## Mn on the Sc sublattice at the Σ5 (210)[001] symmetric tilt GB of Cu3Au-type Al3Sc, solute coverage of one atom per 1.12 nm²
RPBE results
remark: not checked against measurements
ΔE_seg for the lowest-energy segregation site, bulk Al3Sc substitutional reference (negative = attractive): -0.32 eV